First-principles data

Task: estimate the r2SCAN+rVV10 result for the reaction H* + H* → H2(g) (recombinative desorption) at two bonded surface atoms (Ga-H and As-H) on otherwise bare GaAs(110) surface under +1.5% biaxial strain (1.39 nm² cell) (remark: not checked against measurements).
Answer: reaction energy with products at infinite separation 0.19 eV, reaction energy ΔE before by-product desorption, products adsorbed 0.11 eV and energy needed to release the adsorbed product into the gas phase 0.08 eV

Task: estimate the r2SCAN+rVV10 result for the reaction Se-Se + H2S → Se-SH + H-Se of one molecule with one Se-Se bond in amorphous GeSe2 (lowest found in a search over such bonds) (remark: this method missed its lab check on reaction energies; a learned potential made the glass).
Answer: ΔEr with respect to the isolated gas molecule and the empty glass host (exothermic if < 0) -0.08 eV

Q: What does optB88-vdW//rev-vdW-DF2 give for the bond-breaking step that turns adsorbed CH3C(C)NH2 into adsorbed CH2C(C)NH2 plus hydrogen adatom on Co/Si-terminated CoSi2(110) (remark: not checked against measurements)?
A: The reaction energy with each species adsorbed separately is 0.49 eV.

Q: What does rev-vdW-DF2 give for the reaction Si2H6* → 2 SiH3* on Si-terminated IrSi(011) (axes b < a < c) precovered with 5.1 F per nm² (1.57 nm² cell) (remark: not checked against measurements; an adsorbed state may be short-lived; it may split as it lands)?
A: The reaction energy with each species adsorbed separately is -2.51 eV.

Q: What does r2SCAN+rVV10//rev-vdW-DF2 give for the surface reaction Si2H6* → SiH3SiH2* + H* on silicon-terminated NbSi2(10-12) precovered with 3.9 N(CH3)2/nm² (1.53 nm² cell) (remark: not checked against measurements; the layer rearranges into a higher form than its reference, and a lower one may exist; an adsorbed state may be short-lived; the surface itself rearranges)?
A: The reaction energy with each species adsorbed separately is -1.23 eV.

Task: estimate the r2SCAN+rVV10 result for the etch step (*NH)2(*O)Si(OH) + HF(g) → (*NH)2SiF(OH) + *OH (HF breaking the Si-O back bond) on amorphous Si2N2O surface bearing 1.7 NH2 groups, 3.4 OH groups and 3.4 NH groups per square nanometer (at the Si that starts bonded to O at 1.62, O at 1.66, N at 1.70 and N at 1.73 Å, whose 1.66 Å bond breaks, 1.18 nm² cell) (remark: not checked against measurements; one patch of a glass that a learned potential made; one site of one small amorphous model; the product has a lower form; the surface is metastable, as it has a lower form).
Answer: net energy change from non-interacting reactants to product at the preferred site among those tested -0.85 eV

Q: What does HSE06-D3(BJ)//r2SCAN+rVV10 give for the etch step H(g) → H (on the site's neighbour Ge), with the surface's Ge-Ge parted (the first reaction of H• near the Ge-Ge back bond of (*Ge)(*Si)(*SiH)GeH) on dimerized Si0.5Ge0.5(100)-(2×1) with all dimer atoms singly capped by hydrogen (near the site: one Ge that starts bonded to Si at 2.38, Ge at 2.44, Ge at 2.44 and Ge at 2.46 Å, 1.22 nm² cell) (remark: not checked against measurements; one random arrangement of the alloy)?
A: The relative energy of the product (separated reactants = 0) is -0.95 eV.

Task: estimate the optB88-vdW//rev-vdW-DF2 result for the reaction AlH(CH3O)* → Al(CH3O)* + H* on Al-terminated D023-ZrAl3(110) (remark: this method puts whole depositions too far uphill).
Answer: reaction energy with each species adsorbed separately 0.46 eV

Task: estimate the optB88-vdW//rev-vdW-DF2 result for the reaction HI* → H* + I* on Ru(0001) precovered with 0.6 cymene per nm² (1.59 nm² cell, cymene: p-cymene) (remark: not checked against measurements; an adsorbed state may be short-lived).
Answer: reaction energy with each species adsorbed separately -2.15 eV

Q: What does rev-vdW-DF2 give for the surface reaction SiH2CH3* → CH3* + SiH2* on tetragonal MoSi2(110) (Mo/Si termination) (remark: not checked against measurements)?
A: The reaction energy with each species adsorbed separately is 0.20 eV.

Task: estimate the rev-vdW-DF2//r2SCAN+rVV10 result for the ligand transfer Cl* + Ga(CH3)3 → CH3* + GaCl(CH3)2, which hands CH3 to a top Cu atom (originally bonded to 3 Cl) on CuCl(110) (1.60 nm² cell) (remark: not checked against measurements; other bonds change too; the product has a lower form; the whole slab distorted, so it may not be the real surface).
Answer: reaction energy ΔE = E(separated products) − E(separated reactants) 0.74 eV and energy of the desorbed gaseous product relative to its adsorbed state 1.11 eV

Task: estimate the rev-vdW-DF2 result for the reaction CH3CH2OH* + Br* → CH3CH2O* + HBr* on Mo(110) precovered with 5.3 Br per nm² (1.12 nm² cell) (remark: not checked against measurements; the layer rearranges into a higher form than its reference, and a lower one may exist).
Answer: reaction energy with each species adsorbed separately 0.81 eV